First-principles data

1. a-HfO2 (6.7 OH/nm²), reaction O-H* + Mo(PhEt)2 → O-Mo(PhEt)(PhEt·H)* (Mo(PhEt)2 = bis(ethylbenzene)molybdenum), simulation cell cross-section 1.19 nm²: rev-vdW-DF2//r2SCAN+rVV10 (remark: r2SCAN+rVV10 missed its lab check on barriers; a lower path may exist; crowded by its periodic images; one patch of a glass that a learned potential made) barrier height measured from the adsorbed state 1.59 eV, ΔE‡ relative to the separated reactants 0.43 eV